First-principles data

A surface In atom (bonded to 6 O; 0.8 Å below the surface's top heavy atom) of bare (111) surface of cubic bixbyite In2O3 was studied in r2SCAN+rVV10, where its In-O bond length (min) equals 2.15 Å and its largest bond length d(In–O) equals 2.26 Å. Within r2SCAN+rVV10, a surface In atom (bonded to 4 O; 4.3 Å below the adsorbate-free surface's top heavy atom) beside the adsorbed product of the step O-H* + O-GaMe2* → (O)2GaMe* + CH4 (earlier: GaMe3 binds at O-H and loses Me as CH4) on OH-terminated amorphous InGaZnO4 (6.9 OH nm⁻²) (coverage 0.86 per nm²) (remark: one small patch, and a learned potential made the glass; the surface is metastable, as it has a lower form; the product may have lower forms) is found to have an In-O bond length (min) of 2.05 Å and a largest bond length d(In–O) of 2.14 Å.